First-principles data

[PET-OMat-S (machine-learned potential)] orthorhombic ordered PtGe0.5Si0.5 (100) surface (space group Pmn2_1, No. 31), 5.5 Å thick film: surface energy = 1.18 J/m2